When ordered Zr₀.₅Ti₀.₅V₅ (No. 12) is calculated with DFT (r2SCAN) (remark: doubtful: the cell and its end members may not have kept one structure), the energy of mixing from TiV5 and ZrV5 in the Cmmm structure is 3.467 meV/atom.